crystal & space group & functional & calculated band gap [eV] \\
\hline
AsP₃ & Pm & r2SCAN+rVV10 & 0.17 \\
Zn₂Fe₃RhO₈ & R3̄m & HSE06 & 2.51 \\